First-principles data

Si(100)-(2×1):H surface (initially one H per dimer atom) with HF added at a coverage of 2.5 nm⁻², recoil ejection of SiF3 from the surface, recoil group: whole SiF3, direction: outward normal, surface attachment: 1 Si-Si bond, depth of group's Si below highest atom: 0.93 Å, cell: 1.18 nm², temperature: 0 K
functional: r²SCAN
length of its Si-Si bond to the surface (before the kick): 2.35 Å
mean Si-F bond length within the group (before the kick): 1.60 Å
net Bader (AIM) charge on the group in the pre-recoil state: -0.41 e